DFT results

We ran r²SCAN+rVV10 on tetrakis(tert-butoxo)hafnium adsorbed on a full inhibitor layer of butanethiol (bound by BuSH → C4H9S* + ½ H2; 6.1 per nm²), less one molecule per cell, on clean W(110) surface (supercell area of 1.48 nm²) (remark: the reference layer relaxed to a lower form) and found that its shortest carbon–hydrogen distance, from the molecule to an inhibitor is 2.71 Å, its precursor Hf height above the top non-hydrogen atom of the undisturbed layer is 3.7 Å and its sum of the Bader net atomic charges over the adsorbed molecule is 0.01 e.
We ran r²SCAN+rVV10 on tricarbonyl(trimethylenemethane)ruthenium adsorbed on a full inhibitor layer of 1,3-diisopropylimidazol-2-ylidene (bound by IiPr → C9H15N2* + ½ H2; 1.9 per nm²) on clean Ru(0001) surface (supercell area of 1.57 nm²) and found that its shortest carbon–hydrogen distance, from the molecule to an inhibitor is 2.78 Å, its precursor Ru height above the top non-hydrogen atom of the undisturbed layer is 2.6 Å and its sum of the Bader net atomic charges over the adsorbed molecule is -0.03 e.